DFT results

When a (001) slab of Pd2Ni (parent-cubic {110} orientation, thickness of about 12 Å, with replacement of the outermost palladium by rhodium) is calculated with DFT-PBEsol, the net magnetic moment μ is 0.71 μ_B/atom.
When GdRuO4 (0 0 1) (P21/c) (3.6 Å thick film) is calculated with DFT-r2SCAN (remark: not the ground state), the net magnetic moment μ is 1.33 μ_B/atom.
We ran DFT-HSE06 on TiTaO4 (0 1 0) (P2/c) (16.9 Å thick film) and found that its net magnetic moment μ is 0.17 μ_B/atom.
We ran DFT-r2SCAN on TiMnGaC (10-10) (P63mc) (12.8 Å thick film) and found that its net magnetic moment μ is 0.74 μ_B/atom.
When NiAu (0 0 1) (P4/nmm) (6.9 Å thick film) is calculated with PBEsol+SOC, the net magnetic moment μ is 0.28 μ_B/atom.
We ran AM05 on the (001) surface of VNbO4 (C2/m) (18.7 Å film) and found that its net magnetic moment μ is 0.33 μ_B/atom.
When a (110) slab of Fe3PtNi2 (approximately 7 Å thick, indexed in the ordered unit cell, with Mn on the outermost Fe sites) is calculated with HISS, the net magnetic moment μ is 2.19 μ_B/atom.
When Y2FeCo3 (10-10) (P63/mmc) (13.2 Å thick film) is calculated with optPBE-vdW, the net magnetic moment μ is 0.76 μ_B/atom.
When the (110) surface of TiTa2Se4 (C2/m) (13.1 Å film) is calculated with BEEF-vdW, the net magnetic moment μ is 0.21 μ_B/atom.
We ran DFT-PBEsol on the (001) surface of LiVSi2O6 (C2/c) (4.9 Å film) and found that its net magnetic moment μ is 0.20 μ_B/atom.
When Co2Ge3O8 (1 0 0) (C2/m) (14.3 Å thick film) is calculated with HISS, the net magnetic moment μ is 0.46 μ_B/atom.
We ran optB86b-vdW+SOC on UHg2 (P6/mmm) and found that its net magnetic moment μ is 1.01 μ_B/atom.
When the (3 1 1) surface plane of chromium (Cr) (Im-3m) (3.8 Å thick film) is calculated with DFT-PBEsol (remark: doubtful), the net magnetic moment μ is 0.45 μ_B/atom.
When alpha″-Fe8N (1 0 1) (12.4 Å thick film) is calculated with HISS, the net magnetic moment μ is 2.57 μ_B/atom.
When the (11-20) surface of MnNiSn (P63/mmc) (8.6 Å film) is calculated with rMS-RPBEl, the net magnetic moment μ is 1.41 μ_B/atom.
When PdCrO4 (1 0 0) (Cmmm) (9.4 Å thick film) is calculated with AM05, the net magnetic moment μ is 0.19 μ_B/atom.